DFT results

compound	system	theory	remark	result
P6/mmm TaB2(0001) on P213 ZrOS(110)	-	r2SCAN+rVV10	this method failed a lab check: work of separation	separation work 2.27 J m-2
B-doped TiSi(001)/Si(111) interface (B on Si site)	incorporated dose: 1.95x10^14 at/cm2	HSE	another sort of site lies lower; a lone dopant may differ; an idealized interface; the same calculation in r2SCAN failed its lab check	Schottky barrier height for electrons, φBn 0.86 eV; ΦBp 0.29 eV
ZnSnSb2(110) (I-42d) on CdZnTe2(112) (P-4m2) [zincblende (110)], coincidence cell 2	-	r2SCAN+rVV10	-	separation work 0.98 J m-2; d_min across the interface 2.60 Å; interface dipole energy -0.03 eV
Ru(0001) in contact with ZnF2(110)	-	r2SCAN+rVV10	-	interfacial distance 2.00 Å